Calculated properties

Rb2ZrO3 (space group Cmcm) | DFT-r2SCAN | formation energy -2.67 eV per atom
Ti3Ir2Ga3 (space group P-62m) | DFT-r2SCAN | formation energy -0.72 eV per atom
SrPbF6 (space group R-3) | DFT-PBEsol | formation energy -2.66 eV per atom
LiSnP (space group R3m, no. 160) | DFT-r2SCAN | formation energy -0.37 eV per atom
NbNiTl (space group F-43m, no. 216) | DFT-r2SCAN | formation energy 0.09 eV per atom
La3ZrSb2 (space group P-4m2, no. 115) | DFT-r2SCAN | formation energy -0.90 eV per atom
PtThSe (space group P4/nmm, no. 129) | DFT-r2SCAN | formation energy -1.65 eV per atom
wurtzite cuprous chloride | DFT-r2SCAN | formation energy -0.55 eV per atom [experimental value: CuCl (cubic, F-43m): formation enthalpy = -136 kJ/mol, or -0.705 eV/atom]
ScMn2B4 (space group Immm) | DFT-r2SCAN | formation energy -0.59 eV per atom
KSr3BiO6 (space group C2, no. 5) | DFT-r2SCAN | formation energy -2.19 eV per atom
InGa2AsP2 (space group Cm, no. 8) | r²SCAN+rVV10 | formation energy -0.43 eV per atom
Hf2Nb3Ag (space group P4/mmm, no. 123) | DFT-r2SCAN | formation energy -0.01 eV per atom
CaF (space group P4/nmm) | vdW-DF3-opt2 | formation energy -3.04 eV per atom
RbKSe (space group F-43m, no. 216) | r²SCAN+rVV10 | formation energy -1.27 eV per atom
Hg7Sb2 (space group R-3m, no. 166) | r²SCAN+rVV10 | formation energy 0.07 eV per atom
LiBaSn3 (space group I4mm, no. 107) | DFT-r2SCAN | formation energy -0.52 eV per atom